DFT results

Calculations on V_O in zinc indium gallium oxide ZnInGaO₄ (space group R3m) (BTE-RTA, 300 K, ordered crystal model, O site in a 1 Ga/3 In coordination shell, defect charge q = +2, N_def = 1×10^20 cm^-3, phonon-electron scattering omitted) with r²SCAN + T-matrix and Boltzmann transport (remark: this method missed its lab check on dopants that give free carriers; the defect's scattering is probably a little low; the real, disordered material conducts heat much less well; a lower structure may have been missed; this charge state may not be the stable one) yield a frequency below which phonons contribute 50% of κL of 1.4 THz and a phonon mean free path ℓ at which the normalised accumulated κ is 50% of 240 nm.

Calculations on a selenium dopant on a carbon site (Se_{C}) in 4H-SiC (4H, C(h) site, neutral defects at 1×10²⁰ cm⁻³, 300 K, RTA) with PBEsol (partly with r²SCAN force constants) + T-matrix and Boltzmann transport (remark: the same calculation in r2SCAN missed its lab check; from a small supercell, whose images affect the defect strongly) yield a frequency below which phonons contribute 50% of κL of 2.3 THz and a phonon mean free path ℓ at which the normalised accumulated κ is 50% of 1500 nm.

Calculations on P on B's site in BN (space group F-43m) (neutral, 1e20 defects/cm³, 300 K, relaxation-time approximation) with r²SCAN + T-matrix and Boltzmann transport (remark: this method missed its lab check) yield a frequency below which phonons contribute 50% of κL of 6.0 THz and a phonon mean free path ℓ at which the normalised accumulated κ is 50% of 530 nm.

Calculations on a potassium dopant on a magnesium site (K_{Mg}) in periclase (MgO) (q = -1, defect density 1×10²⁰ cm⁻³, RTA at 300 K, without phonon-carrier scattering) with PBEsol (partly with r²SCAN force constants) + T-matrix and Boltzmann transport (remark: the same calculation in r2SCAN missed its lab check on dopants that give free carriers; the defect's scattering is probably a little low) yield a frequency below which phonons contribute 50% of κL of 5.7 THz and a phonon mean free path ℓ at which the normalised accumulated κ is 50% of 34 nm.